BaTi2O5 (space group C2/m), (100) surface, ending in O over Ba, from the bulk band edges; DFT-r2SCAN; electron affinity (EA) 3.83 eV
Sr-åkermanite (Sr2MgSi2O7), (001) face, terminated by 2 Sr over 2 O, from the bulk band edges; DFT-HSE06; electron affinity (EA) -2.10 eV
CuBe2GaSe4 (space group I-42m), (110) surface, ending in CuGaSe2 over Be2Se2, from the bulk band edges; DFT-r2SCAN; electron affinity (EA) 3.26 eV
hexagonal Bi3(TeO6)(BO3) (space group P63), Va_Te; r²SCAN with HSE06 band edges; unpaired-spin count for q = +4 0.00; unpaired-spin count for q = +3 1; unpaired-spin count for q = 0 0.00; unpaired-spin count for q = -1 1; unpaired-spin count for q = -2 0.00; unpaired-spin count for q = -4 0.00
TiS3 (space group P21/m), P on S's site, site 2e at 0.03 0.25 0.82, in the growth that favours it most; r²SCAN+rVV10 with HSE06 band edges; E_form at the VBM (q = +3) 1.49 eV; E_form at the VBM (q = +2) 1.86 eV; E_form at the VBM (q = +1) 1.79 eV; E_form at the VBM (q = 0) 2.07 eV; E_form at the VBM (q = -1) 2.59 eV
baddeleyite (ZrO2), F_i-Sc_Zr associate; DFT-r2SCAN (remark: Sc_Zr–F_i can rearrange into a lower defect); metastable charge-state transition level (-1/-2) referenced to the VBM 0.87 eV
theta-Al2O3, Be_Al, Wyckoff position 4i (0.09, 0, 0.3), at the chemical potential limit that most favours the defect; r²SCAN with HSE06 band edges (remark: further charges may be stable); formation energy (E_F = E_g/2) 0.38 eV
monoclinic Rb2GeS3 (space group C2/m), (20-1) face, terminated by Rb over S; r²SCAN+rVV10; shift of the outer Rb atoms toward the vacuum, relative to the slab midplane -0.40 Å
full-Heusler Co2MnGa, dilute solid solution of bismuth; DFT-r2SCAN (remark: it replaces Ga; with a chemical potential of -0.43 eV for the replaced atom); enthalpy of dissolution of the solute from its elemental form 1.61 eV
cubic SrTiO3, Ti_i; DD-RSH-CAM (remark: The perfect crystal gains by a distortion that a defect or a carrier set off in the larger supercell, so it is probably unstable at 0 K, and these numbers are for the undistorted form); zero-phonon energy for hole capture at a centre of charge +3 2.83 eV; lattice reorganization energy λ (h⁺ capture, initial q = +3) 2.06 eV; average phonon energy ⟨ħω⟩ for hole trapping at a defect of charge +3 41 meV; lower bound on the electron–phonon coupling strength (Huang–Rhys S) for hole capture at defect charge +3 50.5; ΔE_b (classical, nonradiative hole capture, q = +3) 0.07 eV
Sc4AgGaAl2 (space group R-3m), (10-11) surface, ending in half a plane of Ag over Sc; DFT-r2SCAN; mean of the two principal surface stresses (tension positive) 1.6 N/m
Pb0.061Cd0.939Te (space group F-43m), randomly mixed alloy; r²SCAN+rVV10; enthalpy of mixing 7.2 meV atom⁻¹; regular solution parameter Ω 0.254 eV per shared site; crystallographic density D_x 5.82 g/cm³; departure of the cell volume from Vegard's law (positive if larger) -0.8 %
MgSiP2 (space group Pna21), Si on Mg's site, in the growth that favours it most; r²SCAN with HSE06 band edges (remark: further charges may be stable); E_form at the VBM (q = +2) -1.26 eV; E_form at the VBM (q = +1) 0.03 eV; E_form at the VBM (q = 0) 1.67 eV
cubic Sc2O3 (space group Ia-3), F on O's site; DD-RSH-CAM; charge-state transition level (+1/0) referenced to the VBM 6.39 eV; charge-state transition level (+1/0) under the CBM 0.89 eV; charge-state transition level (0/-1) referenced to the VBM 6.55 eV; charge-state transition level (0/-1) under the CBM 0.74 eV
monoclinic HfO2, Cu_i-C_O associate; DFT-r2SCAN (remark: a level of C_O–Cu_i may be missing); complex binding energy (energy released on pairing) for (C_O–Cu_i)[0] formed from C_O[-1] + Cu_i[+1] 1.77 eV; complex binding energy (energy released on pairing) for (C_O–Cu_i)[-1] formed from C_O[-2] + Cu_i[+1] 1.80 eV
monoclinic Se2S (space group C2), H_i, defect formation energy minimized over growth conditions; r²SCAN+rVV10 with HSE06 band edges; E_form at the VBM (q = +1) 0.78 eV; E_form at the VBM (q = 0) 1.38 eV; E_form at the VBM (q = -1) 2.46 eV